In3GaAlP2As3 (Cm) by PBE0 => calculated band gap 1.87 eV
Ti(11-20) (P6/mmm), 11.3 Å thick film by GGA-PBEsol => calculated band gap 0.00 eV [measured: bulk Ti (P63/mmc): band gap 0 eV (a metal, no gap)]
SrPb2MgNb2O9 (P-3m1) by HSEsol => calculated band gap 4.12 eV
NaTaO3(100) (Cmcm), 7.2 Å thick film by GGA-PBE => calculated band gap 3.94 eV [measured: bulk NaTaO3 (perovskite, Pnma): band gap 4.0 eV (approximate)]
SnGeO4 (Immm) by HSE => calculated band gap 2.48 eV
Ga3PAs2(11-20) (P3m1), 5.9 Å thick film by PBE0@PBE => calculated band gap 1.53 eV
BiSbSeS2, sheet by LDA => calculated band gap 0.73 eV
SbN, sheet by HSE => calculated band gap 2.64 eV